single nickel adatom on silver (111) subjected to 3% in-plane biaxial compression by r2SCAN+rVV10 (remark: not checked against measurements) -> lowest hopping diffusion barrier 0.054 eV
wurtzite AlN (space group P63mc), Mo on Al's site, charge -1, spin 2, about C1 symmetry, nucleus: Al with 4 N at 1.86 to 1.91 Å, 3.13 Å from the atom with the most spin by HSE06 (remark: the sign means little, as η is near 1) -> aluminum-27 nuclear quadrupole coupling eQV_zz/h -3.58 MHz, EFG asymmetry parameter η 0.90
gas-phase dissociative ionization e⁻ + Ge(OH)(iPr-amd) → Ge(OH)⁺ + iPr-amd + 2 e⁻, iPr-amd: N,N'-diisopropylacetamidinato by PBE0-D3(BJ)//ωB97X-D3(BJ) (remark: not checked against measurements) -> reaction threshold energy from thermochemistry at 0 K 10.60 eV
gaseous Hf(SH), name: (sulfanyl)hafnium by binary-encounter-Bethe (BEB) theory on Hartree-Fock orbitals with an ωB97M-V threshold (remark: not checked against measurements; its ionization threshold is unsure) -> 8 eV total electron ionisation (EI) cross-section 0.630 Å², 10 eV total electron ionisation (EI) cross-section 1.88 Å², 12 eV total electron ionisation (EI) cross-section 3.19 Å²
(101)-oriented α-cristobalite SiO2 with 4.9 × 10¹⁴ surface F atoms/cm², C atom (bonded to 3 H and Al; one of 2 alike) of intact adsorbed AlMe2(OiPr), coverage 0.61 per nm² by r2SCAN+rVV10 -> d(C–H) 1.09 angstrom, d(C–Al) 1.95 angstrom, vertical offset Δz from the highest non-H atom of the pre-adsorption surface 1.0 angstrom
As on Ga's site with added H near the interface of Al2O3 on cation-terminated In0.5Ga0.5As(001), 9.3 Å into the In0.5Ga0.5As from interface 2, the lower cation-terminated (001) face of In0.5Ga0.5As against Al2O3 by r2SCAN (remark: one site in one model; the passivant doesn't stay bonded at the defect; not checked against measurements) -> defect passivation energy with a reservoir of H2 molecules and a mid-gap Fermi level in In0.5Ga0.5As (negative for an exothermic reaction) 0.20 eV
gaseous BF2Br, name: bromodifluoroborane by binary-encounter-Bethe (BEB) theory on Hartree-Fock orbitals with an ωB97M-V threshold (remark: this method missed its lab check) -> peak value of the total electron ionisation cross-section Q_ion 6.66 Å²
gas-phase formation of Sc(OH)3 and HCl from Sc(OH)2Cl and H2O by protonolysis by PW6B95-D3(BJ)//ωB97X-D3(BJ) (remark: the same calculation in ωB97M-V missed its lab check on transition metals' reaction enthalpies; a structure keeps a stray imaginary mode) -> enthalpy of reaction at 298 K 49.5 kJ/mol
MoO2F2* → MoOF2* + O* on Mo(110) already carrying 14.3 × 10¹⁴ Al adatoms/cm², 1.12 nm² cell by harmonic transition-state theory on r2SCAN+rVV10//rev-vdW-DF2 (remark: the same calculation in rev-vdW-DF2 missed its lab check on clean surfaces' barriers; an adsorbed state may be short-lived; it may split as it lands; may be too fast, as any rise to the separated fragments isn't counted) -> log10 of the forward rate coefficient in s⁻¹ at 200 °C 5.4, log10 of the forward rate coefficient in s⁻¹ at 300 °C 6.7, log10 of the forward rate coefficient in s⁻¹ at 400 °C 7.6
diamond(100)-(2×1), with one H on each dimer atom, etch step (*C)2(*CH)CH + HF(g) → (*C)2CHF + *CH2 (HF breaking the C-C dimer bond), 1.01 nm² cell by transition-state theory on r2SCAN+rVV10 (remark: this method missed its lab check on barriers) -> log₁₀ of the barrier-crossing rate (s⁻¹ per free site) from the gas phase at 25 °C and 1 Torr -38.4, log₁₀ of the barrier-crossing rate (s⁻¹ per free site) from the gas phase at 250 °C and 1 Torr -20.4, log₁₀ of the barrier-crossing rate (s⁻¹ per free site) from the gas phase at 600 °C and 1 Torr -10.7, log10 of the rate constant in s⁻¹ for reaction from the adsorbed state at 25 °C -32.6, log10 of the rate constant in s⁻¹ for reaction from the adsorbed state at 250 °C -13.6
cubic Sc2O3 (space group Ia-3), Zr on Sc's site next to Zr on Sc's site, charge 0, on the Sc site with 6 O at 2.08 to 2.16 Å, atom: O with 2 Sc at 2.05 to 2.16 Å and 2 Zr at 2.09 to 2.11 Å, 2.1 Å from the defect by r2SCAN -> QTAIM atomic charge of O in the ground state -1.37 e, change in O Bader charge relative to the perfect crystal 0.01 e
a free-standing (001) film of 6 cation layers cut from polar orthorhombic (Pca21) HfO2, polar axis c, 1×2 cell, with 2 × (OH⁻ added on the positive face and H⁺ added on the negative face), doped with 2 N for O and 1 O vacancy per 52 Å² cell, dopants in the outermost cation layer at the polarization's positive face by one-shot HSE06 on r2SCAN+rVV10 orbitals and geometries (remark: not checked against measurements; includes a lasting rearrangement of the host; sensitive to the arrangement of H; the k-mesh can miss a band edge) -> ionization energy I at the face with positive polarization charge 7.49 eV, ionization energy of the negative polar surface 6.25 eV, EA (positive polar face) 2.56 eV, electron affinity (EA) on the face with negative polarisation charge 1.32 eV, theoretical energy band gap (counting any surface states) 4.93 eV
amorphous In-Ga oxide (In:Ga = 1:1), O atom (bonded to 1 In and 2 Ga; 3.20 Å from the defect) at an O vacancy (charge +2; the missing O was bonded to 2 In and 1 Ga; nearest metals In at 2.1 Å, In at 2.7 Å, Ga at 3.0 Å, Ga at 3.0 Å and Ga at 3.2 Å) by HSE06 on r2SCAN geometries (remark: such values missed their lab check; a learned potential made the glass; includes a lasting rearrangement of the glass; the sign means little, as η is near 1) -> NQCC C_Q for ¹⁷O 5.04 MHz
zinc-blende InP (space group F-43m), In on P's site, charge +3, spin 1/2, about Cs symmetry, nucleus: P with 4 In at 2.49 to 2.57 Å, 4.51 Å from the atom with the most spin, mean of 2 alike by DD-PBE0 on HSE06 geometries (remark: this charge is never the stable one; the isotropic part lacks core polarization) -> ³¹P Fermi contact hyperfine constant 30.6 MHz, axial hyperfine parameter b of phosphorus-31 (with A∥ = a + 2b) 17.2 MHz
Sc-doped polar orthorhombic HfO2 (Pca2₁) with Sc on 6.25% of cation sites and charge-compensating vacancies on 1.56% of O sites, (001) film at +3% biaxial strain, one quasi-random Hf30Sc2O63 cell, uniform polarization reversal with oxygen crossing the cation planes, through Pbcm by r2SCAN (remark: not checked against measurements) -> barrier height for polarization switching 193.1 meV per formula unit, energy of the polarization-reversed state with respect to the starting state, for a fixed dopant arrangement 2.6 meV per formula unit, half of the polarisation reversal 2P_s along the c-axis 75.6 μC cm⁻²
reaction (Cp)* → cyclo[CCHCHCHCH]* + H* on Si-terminated NiSi2(111) precovered with 5.2 CH3 per nm², 1.15 nm² cell by rev-vdW-DF2 -> carbon-hydrogen distance in the activated complex (bond being broken) 1.71 angstrom, transition-state imaginary-mode wavenumber with immobile slab atoms, sign dropped 891 1/cm, net atomic Bader charges summed over the adsorbate in the transition state -1.56 e, ZPE correction to the forward barrier -0.18 eV
bond scission SiH2Cl2* → SiH2Cl* + Cl* on Ni/Si-terminated NiSi(111) bearing 1.9 coadsorbed dimethylaminopropoxide (dmap) per nm², 1.54 nm² cell, dmap: 1-dimethylamino-2-propoxide by harmonic transition-state theory on optB88-vdW//rev-vdW-DF2 (remark: the same calculation in rev-vdW-DF2 missed its lab check on clean surfaces' barriers; an adsorbed state may be short-lived; only a state on top of the layer, and a chemisorbed one may have been missed; the layer has a lower arrangement that the search missed; the barrier may be too high, as the path starts above the reactants' lowest state; only an estimate, as no saddle converged) -> log10 of the forward rate coefficient in s⁻¹ at 200 °C 6.0, log10 of the forward rate coefficient in s⁻¹ at 300 °C 7.0, log10 of the forward rate coefficient in s⁻¹ at 400 °C 7.7
V_Si near the interface of HfO2 over SiO2 on Si(001), 7.2 Å into the Si from interface 1, the upper (001) face of Si against SiO2, at a site bonded to 4 Si by HSE06 (remark: one site in one model; the defect moves or rebonds away from this site) -> net magnetic moment (spin only) in charge state -1 1 μB, minimum Si–Si distance across the vacancy (q = -1) 2.42 angstrom, highest Hirshfeld atomic spin density, on Si, q = -1 0.44 μB
amorphous ternary oxide containing gallium and zinc in a mole ratio of 1 to 5, Zn atom (neighbours O at 1.94, 1.95 and 1.96 Å; nearest metal Zn at 2.51 Å; 2.25 Å from the defect) with the most spin in its sphere at an O vacancy holding one H (charge 0; as H on metal; the missing O was bonded to 5 Zn; nearest metals Zn at 2.0 Å, Zn at 2.2 Å, Zn at 2.2 Å, Zn at 2.4 Å and Zn at 2.5 Å) by LAK on r2SCAN geometries (remark: not checked against measurements; a learned potential made the glass; it may ionize in a larger cell; the isotropic part lacks core polarization; this form is never the stable one in HSE06) -> ⁶⁷Zn isotropic hyperfine parameter A_iso 334 MHz, smallest-magnitude ⁶⁷Zn A-tensor principal component 321 MHz, intermediate-magnitude principal value of the ⁶⁷Zn hyperfine tensor 324 MHz, principal ⁶⁷Zn hyperfine coupling constant of largest magnitude 357 MHz
rhombohedral BaTiO3, barium-site zirconium by HSE06 (remark: not converged with the cell's size; less sure for a partly filled d or f shell; the host's gap is unsure) -> charge-state transition level (2+/+) referenced to the VBM 3.50 eV, charge-state transition level (2+/+) under the CBM 0.66 eV
beta-Si3N4, defect pair of hydrogen at an interstitial site and silicon-site aluminum, net spin 1 μB at charge -1 and 0 μB at charge -2 by HISS + one-dimensional multiphonon theory with HSE06 coupling (remark: one charge is never the lowest (negative U); it has rearranged away from the named sites; the pair isn't bound at some charges; one vibration describes it poorly; depends on where the coupling is taken; such values missed their lab check badly, and real capture can be far faster) -> direct multiphonon electron capture cross-section at 300 K, charge state -1 5e-21 cm²
Si2H6 on Si(100)-(2×1) bearing a NH2–H pair on every dimer in the same-side (non-alternating) arrangement along the row, coverage 0.85 per nm², intact by r2SCAN+rVV10 (remark: at best metastable, as a reacted form is lower in r2SCAN+rVV10) -> energy cost of deforming the surface to its adsorbed geometry 0.02 eV, adsorbate distortion energy 0.01 eV, interaction energy between the distorted adsorbate and distorted surface -0.34 eV, nonlocal dispersion contribution to the adsorption energy -0.20 eV
the gas-phase protolysis ZnCl2 + (CH3)2NNH2 → Zn(CH3N(CH3)NH)Cl + HCl by ωB97M-V//ωB97X-D3(BJ) -> enthalpy of reaction at 298 K 105.1 kJ/mol, free enthalpy of reaction Δ_rG at 100 °C and 1 bar 106.3 kJ/mol, free enthalpy of reaction Δ_rG at 200 °C and 1 bar 106.9 kJ/mol, free enthalpy of reaction Δ_rG at 300 °C and 1 bar 107.4 kJ/mol, free enthalpy of reaction Δ_rG at 400 °C and 1 bar 107.9 kJ/mol
reaction Ti(N(CH3)2)3(Cp)* → Ti(N(CH3)2)2(Cp)* + N(CH3)2* on Si-terminated C54-TiSi2(111) precovered with 17.6 Ti per nm², 1.82 nm² cell by optB88-vdW//rev-vdW-DF2 (remark: the same calculation in rev-vdW-DF2 missed its lab check on clean surfaces' barriers; the surface itself rearranges) -> E_a,app (from the gas-phase reactant) -3.00 eV